First-principles data

a 2-atom Pd cluster on bare NiSi(010), in the setting Pnma, whose b is the shortest axis (lowest form found, including any reaction with the surface) was studied in RPBE (remark: the same calculation in r2SCAN+rVV10 missed its lab check; may include a change of the surface itself; it reacts with the surface, and a lower structure may well be missing; this method wrongly makes the bulk metal magnetic; the thin slab distorts; the surface is metastable, as it has a lower form), where its formation energy per atom with respect to bulk metal equals -0.95 eV.
the surface reaction CH3N_ads → CH3_ads + N_ads on RhAl(110), Al/Rh termination was studied in RPBE//rev-vdW-DF2, where its activation barrier relative to the adsorbed reactant equals 2.10 eV.
interstitial H in amorphous In-Zn-O with an In/Zn atomic ratio of 1/1 (162-atom sample no. 1, Fermi level at the conduction band minimum, against ½H2) was studied in HSE06 (relaxed in HSE06) (remark: a learned potential made the glass; not checked against measurements), where its minimum formation energy among the sites for charge +1 equals -1.18 eV and its minimum formation energy across sites in the -1 charge state, excluding non-hydride configurations at -1 equals 0.89 eV.
Within HSE06, F on O's site in amorphous In-Ga-Zn oxide (In:Ga:Zn = 3:1:1) (mean over sites) (remark: a learned potential made the glass; not checked against measurements; some sites trap no further electrons; some of its traps are shallow in r2SCAN, and may ionise in a larger cell) is found to have a charge-state transition level (+/-) under the CBM of -1.07 eV.